Relaxed structures from a DFT study of these cases:
- solid Mn(C7H11)(PMe3)(CO)2 (C7H11 has SMILES C=C(C)[CH-]C(=C)C); molecular crystal
- gaseous Mn(C7H11)(PMe3)(CO)2 (C7H11 has SMILES C=C(C)[CH-]C(=C)C)

They can include metastable forms, forms that only their symmetry keeps from distorting, and reference structures, such as a clean host or a free molecule. Many lattices were held, and may come from another functional.

The crystal (MnC12PH20O2), relaxed in rev-vdW-DF2 with the lattice free:
{"group": "Pnma", "cell": {"a": 11.322, "b": 12.909, "c": 8.741}, "sites": [["C", "4c", 0.1149, 0.75, 0.3386], ["C", "4c", 0.1536, 0.25, 0.358], ["C", "8d", 0.0129, 0.1582, 0.9562], ["C", "8d", 0.0824, 0.5574, 0.3342], ["C", "8d", 0.1488, 0.6514, 0.2791], ["C", "8d", 0.1525, 0.6394, 0.7419], ["C", "8d", 0.234, 0.6401, 0.1613], ["H", "4c", 0.0439, 0.75, 0.4237], ["H", "4c", 0.1256, 0.25, 0.2373], ["H", "8d", 0.0076, 0.0761, 0.6269], ["H", "8d", 0.0579, 0.6385, 0.714], ["H", "8d", 0.0768, 0.0011, 0.2428], ["H", "8d", 0.1183, 0.1806, 0.4148], ["H", "8d", 0.1309, 0.5225, 0.4311], ["H", "8d", 0.1734, 0.5669, 0.8026], ["H", "8d", 0.1819, 0.1807, 0.6663], ["H", "8d", 0.2046, 0.6439, 0.6356], ["H", "8d", 0.2383, 0.5632, 0.1087], ["Mn", "4c", 0.0969, 0.75, 0.0941], ["O", "8d", 0.0904, 0.102, 0.9919], ["P", "4c", 0.1844, 0.75, 0.8667]]}

A free molecule (12 C, 20 H, 1 Mn, 2 O and 1 P atoms), relaxed in rev-vdW-DF2:
36
pbc="F F F"
H 1.021 1.352 3.307
H 2.775 1.096 3.21
H 1.692 -0.286 3.536
H 1.299 -3.231 -1.294
H 3.025 -3.03 -0.933
H 1.882 -3.429 0.381
H -1.67 2.417 -2.508
H -0.243 2.729 -1.473
H -0.167 1.471 -2.736
H -2.116 2.441 0.767
H -3.216 1.045 0.825
H -3.339 2.22 -0.527
H -1.915 -0.88 -2.566
H -3.091 -1.011 -1.239
H -3.225 0.338 -2.417
H 1.606 1.688 -0.319
H 0.745 2.306 1.171
H 1.682 0.424 -1.587
H 0.951 -1.111 -2.259
H 2.404 -1.59 1.729
O -1.544 -0.223 2.896
O -1.377 -2.985 0.123
C -0.891 -0.28 1.92
C -0.788 -1.972 0.222
C 1.796 0.649 2.967
C 2.008 -2.85 -0.546
C -0.818 1.949 -1.991
C -2.645 1.7 0.151
C -2.524 -0.3 -1.857
C 1.167 1.443 0.645
C 1.288 -0.565 -1.371
C 2.07 -0.862 0.984
C 1.708 0.427 1.476
C 1.817 -1.368 -0.326
P -1.421 0.702 -0.785
Mn 0.053 -0.424 0.425

A free molecule (12 C, 20 H, 1 Mn, 2 O and 1 P atoms), relaxed in rev-vdW-DF2:
36
pbc="F F F"
H 0.825 1.254 3.361
H 2.59 1.071 3.336
H 1.552 -0.363 3.567
H 1.503 -3.152 -1.372
H 3.2 -2.891 -0.921
H 2.016 -3.383 0.321
H -0.282 1.258 -2.877
H -1.668 2.351 -2.575
H -0.134 2.574 -1.68
H -1.9 2.561 0.694
H -3.073 1.24 0.91
H -3.222 2.342 -0.499
H -3.222 -0.924 -1.035
H -3.36 0.369 -2.272
H -2.142 -0.939 -2.448
H 1.556 1.739 -0.219
H 0.607 2.27 1.25
H 1.729 0.526 -1.525
H 1.1 -1.016 -2.278
H 2.396 -1.574 1.752
O -1.651 -0.464 2.788
O -1.249 -3.051 -0.134
C -0.953 -0.436 1.841
C -0.709 -2.024 0.056
C 1.642 0.595 3.035
C 2.159 -2.767 -0.578
C -0.82 1.829 -2.107
C -2.513 1.819 0.162
C -2.659 -0.285 -1.73
C 1.083 1.442 0.714
C 1.376 -0.488 -1.359
C 2.065 -0.835 1.017
C 1.629 0.421 1.535
C 1.893 -1.303 -0.319
P -1.421 0.694 -0.793
Mn 0.057 -0.458 0.385
